PET-OMat-S (machine-learned potential) run on Ba2SrCaCd [P4/mmm] finished: wavenumber of the lowest-lying optical phonon at the Brillouin zone centre (negative if imaginary) = 19.22 cm^-1
DFT-HSE06 run on In2AlAs2Sb [P3m1] finished: wavenumber of the lowest-lying optical phonon at the Brillouin zone centre (negative if imaginary) = 38.69 cm^-1
MACE-MPA-0 (machine-learned potential) run on ordered Zr0.5Ti0.5NiGe2 [P4mm] finished: wavenumber of the lowest-lying optical phonon at the Brillouin zone centre (negative if imaginary) = 87.04 cm^-1
MACE-MPA-0 (machine-learned potential) run on LaCeIr2Ga6 [Amm2], -1% biaxial strain in the (001) plane finished: wavenumber of the lowest-lying optical phonon at the Brillouin zone centre (negative if imaginary) = 46.63 cm^-1
DFT (LDA) run on CaMg2Sb2 [P-3m1], at 4 GPa finished: wavenumber of the lowest-lying optical phonon at the Brillouin zone centre (negative if imaginary) = 87.73 cm^-1
DFT-PBEsol run on Hf3SiO8 [P-43m] finished: wavenumber of the lowest-lying optical phonon at the Brillouin zone centre (negative if imaginary) = 89.77 cm^-1, average high-frequency dielectric constant = 4.805, direction-averaged n(0) = 2.192, birefringence Δn (n_e − n_o) = 0.000
DFT-r2SCAN run on In2Si2S3O3 [P1], +1% uniaxial strain along [001] finished: wavenumber of the lowest-lying optical phonon at the Brillouin zone centre (negative if imaginary) = 62.71 cm^-1
DFT-PBEsol run on BaIrSiO6 [P312], -1% uniaxial strain along [11-20] (remark: doubtful) finished: wavenumber of the lowest-lying optical phonon at the Brillouin zone centre (negative if imaginary) = 83.00 cm^-1
DFT-PBEsol run on Al4Pb [I4/m] finished: wavenumber of the lowest-lying optical phonon at the Brillouin zone centre (negative if imaginary) = 94.28 cm^-1
PET-MAD-S 1.6 (machine-learned potential) run on PtPd2Al [P4/mmm] finished: wavenumber of the lowest-lying optical phonon at the Brillouin zone centre (negative if imaginary) = 115.5 cm^-1
DFT-PBEsol run on CoPtF6 [R-3], at 3 GPa finished: wavenumber of the lowest-lying optical phonon at the Brillouin zone centre (negative if imaginary) = 156.5 cm^-1
CHGNet 0.3.0 (machine-learned potential) run on Ti3Co [Immm], +4.5% shear strain between [100] and [001] finished: wavenumber of the lowest-lying optical phonon at the Brillouin zone centre (negative if imaginary) = -54.45 cm^-1